Simulation summary

Compound & Space group & Method & Result \\
\hline
tetragonal Mn$_{2}$FeZnC & No. 123 & r²SCAN & mean Bader basin volume V$_{Bader}$ of Mn 11.3 Å3; mean Bader basin volume V$_{Bader}$ of Fe 11.8 Å3; mean Bader basin volume V$_{Bader}$ of Zn 15.3 Å3; mean Bader basin volume V$_{Bader}$ of C 10.0 Å3 \\
tetragonal YPd$_{7}$Ga$_{2}$ & No. 139 & r²SCAN & mean Bader basin volume V$_{Bader}$ of Y 13.2 Å3; mean Bader basin volume V$_{Bader}$ of Pd 18.6 Å3; mean Bader basin volume V$_{Bader}$ of Ga 11.6 Å3 \\
monoclinic Hf$_{2}$Ti$_{4}$Ge$_{3}$C$_{3}$ & No. 15 & r²SCAN & mean Bader basin volume V$_{Bader}$ of Hf 13.0 Å3; mean Bader basin volume V$_{Bader}$ of Ti 9.3 Å3; mean Bader basin volume V$_{Bader}$ of Ge 21.9 Å3; mean Bader basin volume V$_{Bader}$ of C 13.4 Å3 \\
cubic Mn$_{3}$Ni$_{9}$Ga$_{3}$Al & No. 221 & r²SCAN & mean Bader basin volume V$_{Bader}$ of Mn 10.6 Å3; mean Bader basin volume V$_{Bader}$ of Ni 12.7 Å3; mean Bader basin volume V$_{Bader}$ of Ga 11.9 Å3; mean Bader basin volume V$_{Bader}$ of Al 6.5 Å3 \\
Tl2PbMnO6 & R3 & r²SCAN & mean Bader basin volume V$_{Bader}$ of Tl 16.6 Å3; mean Bader basin volume V$_{Bader}$ of Pb 19.7 Å3; mean Bader basin volume V$_{Bader}$ of Mn 7.0 Å3; mean Bader basin volume V$_{Bader}$ of O 12.8 Å3 \\
Sr2TiRuO6 & I4/m & r²SCAN & mean Bader basin volume V$_{Bader}$ of Sr 15.5 Å3; mean Bader basin volume V$_{Bader}$ of Ti 6.8 Å3; mean Bader basin volume V$_{Bader}$ of Ru 10.1 Å3; mean Bader basin volume V$_{Bader}$ of O 12.0 Å3 \\
monoclinic ordered WTe$_{0.5}$Se$_{1.5}$ & No. 6 & r2SCAN+rVV10 & mean Bader basin volume V$_{Bader}$ of W 14.4 Å3; mean Bader basin volume V$_{Bader}$ of Te 30.9 Å3; mean Bader basin volume V$_{Bader}$ of Se 25.8 Å3 \\
triclinic C$_{20}$H$_{16}$ClNO & No. 2 & r2SCAN+rVV10 & mean Bader basin volume V$_{Bader}$ of C 10.3 Å3; mean Bader basin volume V$_{Bader}$ of H 5.9 Å3; mean Bader basin volume V$_{Bader}$ of O 16.7 Å3; mean Bader basin volume V$_{Bader}$ of N 12.3 Å3; mean Bader basin volume V$_{Bader}$ of Cl 31.9 Å3 \\
orthorhombic Fe$_{8}$Sn$_{2}$B$_{3}$ & No. 59 & r²SCAN & mean Bader basin volume V$_{Bader}$ of Fe 11.0 Å3; mean Bader basin volume V$_{Bader}$ of Sn 19.7 Å3; mean Bader basin volume V$_{Bader}$ of B 7.9 Å3 \\
monoclinic YbIrF$_{7}$ & No. 4 & r²SCAN & mean Bader basin volume V$_{Bader}$ of Yb 11.8 Å3; mean Bader basin volume V$_{Bader}$ of Ir 12.1 Å3; mean Bader basin volume V$_{Bader}$ of F 14.0 Å3 \\
monoclinic C$_{6}$H$_{10}$Cl$_{2}$N$_{4}$ & No. 14 & r2SCAN+rVV10 & mean Bader basin volume V$_{Bader}$ of C 8.6 Å3; mean Bader basin volume V$_{Bader}$ of H 3.1 Å3; mean Bader basin volume V$_{Bader}$ of N 16.0 Å3; mean Bader basin volume V$_{Bader}$ of Cl 32.9 Å3 \\
monoclinic Bi$_{2}$CdGeO$_{6}$ & No. 14 & r²SCAN & mean Bader basin volume V$_{Bader}$ of Bi 20.4 Å3; mean Bader basin volume V$_{Bader}$ of Cd 15.3 Å3; mean Bader basin volume V$_{Bader}$ of Ge 7.9 Å3; mean Bader basin volume V$_{Bader}$ of O 14.5 Å3 \\
cubic MgCu & No. 221 & r²SCAN & mean Bader basin volume V$_{Bader}$ of Mg 5.8 Å3; mean Bader basin volume V$_{Bader}$ of Cu 24.5 Å3 \\
GaV3O9 & C2/c & r²SCAN & mean Bader basin volume V$_{Bader}$ of Ga 6.9 Å3; mean Bader basin volume V$_{Bader}$ of V 7.7 Å3; mean Bader basin volume V$_{Bader}$ of O 17.2 Å3 \\
InTaO3 & C2/m & r²SCAN & mean Bader basin volume V$_{Bader}$ of In 31.3 Å3; mean Bader basin volume V$_{Bader}$ of Ta 9.3 Å3; mean Bader basin volume V$_{Bader}$ of O 14.8 Å3 \\
monoclinic C$_{8}$H$_{18}$N$_{4}$O$_{5}$ & No. 5 & r2SCAN+rVV10 & mean Bader basin volume V$_{Bader}$ of C 7.3 Å3; mean Bader basin volume V$_{Bader}$ of H 4.7 Å3; mean Bader basin volume V$_{Bader}$ of O 15.5 Å3; mean Bader basin volume V$_{Bader}$ of N 13.0 Å3 \\
monoclinic Mn$_{2}$TaTe$_{3}$ & No. 11 & r2SCAN+rVV10 & mean Bader basin volume V$_{Bader}$ of Mn 13.8 Å3; mean Bader basin volume V$_{Bader}$ of Ta 17.0 Å3; mean Bader basin volume V$_{Bader}$ of Te 36.0 Å3 \\
monoclinic Ag$_{3}$FePd$_{3}$O$_{8}$ & No. 12 & r2SCAN+U & mean Bader basin volume V$_{Bader}$ of Ag 22.3 Å3; mean Bader basin volume V$_{Bader}$ of Fe 8.0 Å3; mean Bader basin volume V$_{Bader}$ of Pd 11.8 Å3; mean Bader basin volume V$_{Bader}$ of O 12.0 Å3 \\
orthorhombic LiCoN & No. 62 & r²SCAN & mean Bader basin volume V$_{Bader}$ of Li 3.3 Å3; mean Bader basin volume V$_{Bader}$ of Co 13.4 Å3; mean Bader basin volume V$_{Bader}$ of N 13.5 Å3 \\
monoclinic C$_{13}$H$_{14}$O$_{7}$ & No. 15 & r2SCAN+rVV10 & mean Bader basin volume V$_{Bader}$ of C 9.6 Å3; mean Bader basin volume V$_{Bader}$ of H 3.5 Å3; mean Bader basin volume V$_{Bader}$ of O 16.5 Å3 \\
Na6O(SeO4)2 & Fm-3m & r²SCAN & mean Bader basin volume V$_{Bader}$ of Na 9.1 Å3; mean Bader basin volume V$_{Bader}$ of Se 8.5 Å3; mean Bader basin volume V$_{Bader}$ of O 18.6 Å3 \\
triclinic C$_{13}$H$_{19}$F$_{2}$NO$_{5}$ & No. 2 & r2SCAN+rVV10 & mean Bader basin volume V$_{Bader}$ of C 7.8 Å3; mean Bader basin volume V$_{Bader}$ of H 6.1 Å3; mean Bader basin volume V$_{Bader}$ of O 16.6 Å3; mean Bader basin volume V$_{Bader}$ of N 14.6 Å3; mean Bader basin volume V$_{Bader}$ of F 14.7 Å3 \\
orthorhombic Ho$_{2}$YbSe$_{4}$ & No. 62 & r2SCAN+rVV10 & mean Bader basin volume V$_{Bader}$ of Ho 15.9 Å3; mean Bader basin volume V$_{Bader}$ of Yb 16.8 Å3; mean Bader basin volume V$_{Bader}$ of Se 32.7 Å3 \\
hexagonal V$_{2}$FePt$_{6}$ & No. 189 & r²SCAN & mean Bader basin volume V$_{Bader}$ of V 9.4 Å3; mean Bader basin volume V$_{Bader}$ of Fe 9.5 Å3; mean Bader basin volume V$_{Bader}$ of Pt 17.1 Å3 \\